According to r²SCAN, CuMn₄Pt₂Zn in C222 has a magnetic moment of 0.0 Bohr magnetons per atom. According to PBEsol+SOC, MnAl in Pm-3m (+0.75% uniaxial strain along [111]) has a magnetic moment of 0.9 Bohr magnetons per atom.